First-principles data

[DFT-HSE06] pyrite-type titanium dioxide: onset of strong absorption (10 per μm) = 3.646 eV, reflectance at 589 nm = 22.95 %, refractive index at 589 nm = 2.839, extinction coefficient at 589 nm = 0.000, refractive index at 193 nm = 1.998, extinction coefficient at 193 nm = 1.210 [experiment: TiO2 (anatase, I41/amd): refractive index = 2.6 (at 589 nm, single value)]
[DFT-r2SCAN] Ni4PdAuFe2 [P4/mmm]: lowest optical phonon at the zone centre (negative if imaginary) = 109.4 cm⁻¹
[DFT-PBEsol] Sn2Pd3Ni5Sr4Ge6 [Fmm2], fixed Sr4Pd3Au5Sn2Ge6 cell: density of states within about 0.4 eV of the Fermi level = 0.629 states/eV per atom
[DFT-PBEsol] CsNpAgS3 [Cmcm], +1.2% biaxial strain in the (001) plane: density of states within about 0.4 eV of the Fermi level = 0.997 states/eV per atom, spin polarisation near the Fermi level = 100 %, largest spin moment on one atom = 2.982 μB, energy relative to the unstrained cell = 1.760 meV/atom, mean in-plane stress, positive in tension = 0.864 GPa
[DFT-PBEsol] Zr3HfSi8 [Pm]: density of states within about 0.4 eV of the Fermi level = 0.263 states/eV per atom, energy relative to the Cm order = 0.068 meV/atom
[rMS-RPBEl] CrTi5 [Cmmm], under +3% shear between [001] and [010]: density of states within about 0.2 eV of the Fermi level = 1.169 states/eV per atom
[DFT-r2SCAN] Nb2SeS [Fmm2]: density of states within about 0.4 eV of the Fermi level = 0.639 states/eV per atom, energy relative to the Pmm2 order with 25% unlike pairs = 10.04 meV/atom
[LAK] Sn2BO3Br [P321]: mean electron effective mass = 0.77 electron masses
[PET-OMat-S (machine-learned potential)] Co2RhFe [P4/mmm]: shear modulus (Hill average) = 73.86 GPa, Young's modulus (Hill average) = 184.0 GPa, elastic constant C11 = 171.2 GPa, elastic constant C12 = 105.3 GPa, elastic constant C13 = 91.29 GPa, elastic constant C33 = 167.8 GPa
[DFT-r2SCAN] CaAg2SiSSe3 [Cm]: elastic Debye temperature = 164.4 K
[DFT-PBEsol] NiMn5 [P63/mmc]: computed band gap = 0.00 eV
[DFT-r2SCAN] In3Al3As5Sb [P3m1]: formation energy = -0.41 eV per atom